GGA-PBEsol predicts that BaAlGaSe₄ in Ama2 has an average volume per atom of 28 Å^3/atom.
OFR2 predicts that Nb₂GaSb₃ in P4̄m2 has a formation energy from the elements of -0.3 eV per atom.
TM gives Y2Ag3Pt3P2 in Fmm2 a formation energy from the elements of -0.6 eV per atom.
WC predicts that AlHfNbO₆ in P3̄1c (remark: doubtful: it includes the strain energy of another functional's geometry) has a formation energy from the elements of -2.9 eV per atom.